Calculated properties

Formula  Symmetry  System  Theory  Remark  Specific surface energy [J m⁻²]
Ge3Si13  P1  (131) face  r²SCAN  may be polar  1.58